r2SCAN meta-GGA gives rhombohedral In1 S6 Y3 (space group R3, No. 146) a formation energy per atom of -1.95 eV atom⁻¹.
r2SCAN meta-GGA gives tetragonal Ba1 Mg2 Sn2 (space group P4/nmm, No. 129) a formation energy per atom of -0.58 eV atom⁻¹.